* ordered ZrSe1.25S0.75 (P1): r²SCAN+D3(BJ) formation energy referenced to the P21/c phases of ZrS2 and ZrSe2 16.11 meV per atom